Calculated properties

Compound  Space group  Case  Functional  Remark  Result
LiSnBr3  R3c  (11-20) slab  the study of adsorption in HSE06+D4 (starting from r2SCAN+rVV10's structures)  -  energy of adsorption of hydrogen from D4-corrected HSE06 1.41 eV
MgGeTeO6  P-31c  (0001) slab  the study of adsorption in HSE06+D4 (starting from r2SCAN's structures)  -  energy of adsorption of hydrogen from D4-corrected HSE06 0.55 eV
ZrRhCu2  Pmmn  (201) surface  the study of adsorption in HSE06+D4 (starting from r2SCAN's structures)  -  energy of adsorption of hydrogen from D4-corrected HSE06 -0.954 eV
FeC3O3S  P-1  (001) slab  the study of adsorption in HSE06+D4 (starting from r2SCAN+rVV10's structures)  -  energy of adsorption of hydrogen from D4-corrected HSE06 0.52 eV
NaHf3N4  P63/mmc  (0001) slab  the study of adsorption in HSE06+D4 (starting from r2SCAN's structures)  -  energy of adsorption of hydrogen from D4-corrected HSE06 -0.27 eV
TiV2  I4/mmm  (001) slab  the study of adsorption in HSE06+D4 (starting from r2SCAN's structures)  on one of two sides that nearly tie  energy of adsorption of hydrogen from D4-corrected HSE06 -0.99 eV; difference in adsorption energies (H minus OH) at the HSE06-D4 level 0.94 eV
HfTi2N  Cmmm  (100) surface  the study of adsorption in HSE06+D4 (starting from r2SCAN's structures)  -  energy of adsorption of hydrogen from D4-corrected HSE06 -1.37 eV; energy of adsorption of nitrogen from D4-corrected HSE06 -3.09 eV; HSE06-D4 adsorption energy of H relative to that of N 1.72 eV
LiNi3AlO5  C2/m  (151) slab  the study of adsorption in HSE06+D4 (starting from r2SCAN's structures)  -  energy of adsorption of hydrogen from D4-corrected HSE06 0.92 eV
Bi4As2Se3  P-3m1  (0001) surface  the study of adsorption in HSE06+D4 (starting from r2SCAN+rVV10's structures)  -  energy of adsorption of hydrogen from D4-corrected HSE06 0.97 eV
BaCu2Al3  P6/mmm  (10-10) surface  the study of adsorption in HSE06+D4 (starting from r2SCAN+rVV10's structures)  -  energy of adsorption of hydrogen from D4-corrected HSE06 -0.59 eV
Rh2HfSn  I4/mmm  (112) slab  the study of adsorption in HSE06+D4 (starting from r2SCAN's structures)  -  energy of adsorption of hydrogen from D4-corrected HSE06 -0.63 eV; energy of adsorption of sulfur from D4-corrected HSE06 -1.94 eV; HSE06-D4 adsorption energy of H relative to that of S 1.31 eV
NiAuSb4  P21/c  (010) surface  the study of adsorption in HSE06+D4 (starting from r2SCAN's structures)  -  energy of adsorption of hydrogen from D4-corrected HSE06 0.23 eV; energy of adsorption of chlorine from D4-corrected HSE06 -0.46 eV; HSE06-D4 adsorption energy of H relative to that of Cl 0.69 eV
TiNb3C3  Pm-3m  (100) surface  the study of adsorption in HSE06+D4 (starting from r2SCAN's structures)  -  energy of adsorption of hydrogen from D4-corrected HSE06 -1.423 eV
ZnInAsSe  R3m  (11-20) slab  the study of adsorption in HSE06+D4 (starting from r2SCAN's structures)  -  energy of adsorption of hydrogen from D4-corrected HSE06 0.54 eV
wurtzite LiBr  -  (10-10) slab  the study of adsorption in HSE06+D4 (starting from r2SCAN's structures)  -  energy of adsorption of hydrogen from D4-corrected HSE06 2.23 eV
Hf2ZrGe2  Cmmm  (311) slab  the study of adsorption in HSE06+D4 (starting from r2SCAN's structures)  -  energy of adsorption of hydrogen from D4-corrected HSE06 -1.46 eV; E_ads of OH (HSE06+D4) -2.598 eV; difference in adsorption energies (H minus OH) at the HSE06-D4 level 1.14 eV